First-principles data

BaCu₃InS₄ [Ama2]; r2SCAN meta-GGA; m*_DOS (electrons): 0.26 mₑ; conduction-band effective DOS at 300 K: 3.4e+18 cm⁻³; energy separation to the next conduction band: 0.74 eV; effective mass of holes: 1.1 mₑ; hole density-of-states effective mass: 2.2 mₑ; hole effective density of states (Nv) at 300 K: 8.4e+19 cm⁻³
Ca₈As₅Cl [I4̄]; r2SCAN+rVV10; m*_DOS (electrons): 0.94 mₑ; conduction-band effective DOS at 300 K: 2.3e+19 cm⁻³; energy separation to the next conduction band: 0.17 eV; effective mass of holes: 0.65 mₑ; hole density-of-states effective mass: 1.1 mₑ; hole effective density of states (Nv) at 300 K: 2.8e+19 cm⁻³
NaSeO2 [P2/c]; r2SCAN+rVV10; shortest Se–O distance: 1.68 Å; shortest Na–O distance: 2.32 Å
TaPt₈ [I4/mmm]; r2SCAN meta-GGA; E_form: -0.45 eV/atom
LaMgZn₂Al [I4̄m2]; r2SCAN meta-GGA; ρ × λ (worst axis): 15.5 ×10⁻¹⁶ Ω m²
FeAsSe [Pmn21]; r2SCAN + SOC; magnetocrystalline anisotropy coefficient: 0.22 MJ/m³; magneto-crystalline anisotropy energy E_MCA: 0.066 meV per magnetic atom
monoclinic RbTaO₃ [C2/m]; r2SCAN meta-GGA; slope of Eg versus pressure: 21.2 meV/GPa; calculated change in band gap per unit volumetric strain: -1.51 eV; calculated volume deformation potential of the minimum direct band gap: -1.49 eV; bulk modulus under hydrostatic loading: 71.2 GPa
K₂CuF₅ [P4/mmm]; r2SCAN meta-GGA; magnitude of the Cu quadrupole coupling constant: 42.8 MHz; Cu NQR frequency ν_NQR (highest line): 21.4 MHz
TaZnGa [Amm2]; r2SCAN meta-GGA; CIELAB lightness L*: 78; CIE 1976 a* coordinate: -1; CIELAB yellow-blue coordinate b*: 3; CIELAB chroma C*: 3
YPtCuSi₂ [I4̄m2]; r2SCAN meta-GGA; 3p orbital population per Si atom (occupied states): 3.1; band center ε_3p − EF of occupied Si states: -3.97 eV
SrAg₃Ga₉ [C2/m]; r2SCAN meta-GGA; 450 nm reflectance: 75 %; 550 nm reflectance: 76 %; 633 nm reflectance: 77 %; 650 nm reflectance: 77 %
Y₂Hf₄Al₃N₃ [C2/c]; r2SCAN meta-GGA; Vzz(Y): 4.09 ×10²¹ V/m²; (Vxx − Vyy)/Vzz at the Y site: 0.36
PrPtSn [Pnma]; r2SCAN meta-GGA; ρ × λ (worst axis): 33.4 ×10⁻¹⁶ Ω m²
CaMg7Ni5 [Imm2]; r2SCAN meta-GGA; volume-normalised absorption cross-section of a small spherical particle in water over 400–700 nm: 16 μm²/μm³; volume-normalised absorption cross-section of a small spherical particle in water over 700–1350 nm: 5.3 μm²/μm³
K₆BrCl₅ [C2/m]; r2SCAN+rVV10; 3p orbital population per K atom (occupied states): 6.0; occupied K 3p band center relative to the valence band maximum: -11.03 eV; 4p orbital population per Br atom (occupied states): 5.8; occupied Br 4p band center relative to the valence band maximum: -0.20 eV; 3p orbital population per Cl atom (occupied states): 5.8; occupied Cl 3p band center relative to the valence band maximum: -0.64 eV
Ti4Ta2Mo [P-1]; r2SCAN meta-GGA; Ti 3d PDOS at EF (states/eV/Ti atom): 1.31; Ta 5d PDOS at EF (states/eV/Ta atom): 0.87; Mo 4d PDOS at EF (states/eV/Mo atom): 0.50
Nb2InC [R3m]; r2SCAN meta-GGA; 11 component of the elastic stiffness tensor in Voigt notation: 313 GPa; 12 component of the elastic stiffness tensor in Voigt notation: 80.0 GPa; 13 component of the elastic stiffness tensor in Voigt notation: 111 GPa; 33 component of the elastic stiffness tensor in Voigt notation: 295 GPa; 44 component of the elastic stiffness tensor in Voigt notation: 109 GPa; 14 component of the elastic stiffness tensor in Voigt notation: -15.1 GPa
SrRuF₅ [C2/c]; HSE06 hybrid DFT; calculated min. direct gap: 2.68 eV
Ba₆Sb₂NSe [P2₁/c]; r2SCAN+rVV10; magnetization: 0.030 T; Fermi-level spin polarization: 89 %
Hf5N4 [I4/m]; r2SCAN meta-GGA; 5d orbital population per Hf atom (occupied states): 2.6; band center ε_5d − EF of occupied Hf states: -3.62 eV; 2p orbital population per N atom (occupied states): 4.1; band center ε_2p − EF of occupied N states: -5.64 eV
ordered Rb₃AuI₁.₅Cl₀.₅ [C2/m]; r2SCAN+rVV10; energy above the convex hull: 49 meV/atom; atomization energy per atom: 2.80 eV/atom; theoretical density: 4.22 g cm⁻³; formation energy E_f calculated with spin–orbit coupling (SOC): -1.243 eV/atom
LaY2SnC [P4/mmm]; r2SCAN meta-GGA; bare intraband plasma frequency ħω_p: 3.08 eV; lowest unscreened intraband plasma energy over electric-field directions: 2.93 eV; lowest plasmon energy: 13.56 eV; interband absorption onset energy: 0.46 eV; solar absorptance of an opaque sample: 55 %; T_lum (film thickness 10 nm): 32 %
Rb₂CuMnS₄ [Fddd]; r2SCAN+rVV10; E_form: -0.94 eV/atom
HgMnTeO₆ [P312]; r2SCAN+U; electron effective mass m*: 0.36 mₑ
Sc₄RhAu₂Zn [R3̄m]; r2SCAN meta-GGA; Sc 3d PDOS at EF (states/eV/Sc atom): 0.75; Rh 4d PDOS at EF (states/eV/Rh atom): 0.34; Au 5d PDOS at EF (states/eV/Au atom): 0.12; Zn 3d PDOS at EF (states/eV/Zn atom): 0.012
Mg₄AuIn [Pmmm]; r2SCAN meta-GGA; 44 component of the elastic stiffness tensor in Voigt notation: 40.0 GPa; 55 component of the elastic stiffness tensor in Voigt notation: 15.8 GPa; 66 component of the elastic stiffness tensor in Voigt notation: 25.2 GPa
Lu₂GeO₅ [Pnma]; r2SCAN meta-GGA; electron effective mass along b: 0.41 mₑ; conduction-band effective mass along c: 0.41 mₑ; electron effective mass along a: 0.44 mₑ
La2CoNi [P21/m]; r2SCAN meta-GGA; shortest Co–Ni distance: 2.41 Å; shortest La–Ni distance: 2.93 Å
Cs₂LiAlBi₂ [Ibam]; r2SCAN+rVV10; avg. Bader vol. (Cs): 42.0 Å³; avg. Bader vol. (Li): 4.5 Å³; avg. Bader vol. (Al): 13.8 Å³; avg. Bader vol. (Bi): 56.9 Å³
Y₅In₂O₂ [Imma]; r2SCAN meta-GGA; bare intraband plasma frequency ħω_p: 1.91 eV; lowest unscreened intraband plasma energy over electric-field directions: 1.61 eV; lowest plasmon energy: 8.97 eV; solar absorptance of an opaque sample: 52 %; T_lum (film thickness 10 nm): 33 %; width of the hyperbolic frequency range: 0.00 eV
Y₂PdZn [P4/mmm]; r2SCAN meta-GGA; Vzz(Y): 0.28 ×10²¹ V/m²; (Vxx − Vyy)/Vzz at the Y site: 0.00; Vzz(Pd): -2.85 ×10²¹ V/m²; (Vxx − Vyy)/Vzz at the Pd site: 0.00; magnitude of the Pd quadrupole coupling constant: 45.5 MHz; Pd NQR frequency ν_NQR (highest line): 13.7 MHz
Y8CuAl2 [C2/m]; r2SCAN meta-GGA; ρ × λ (worst axis): 44.7 ×10⁻¹⁶ Ω m²; degree of spin polarization of the current: -19 %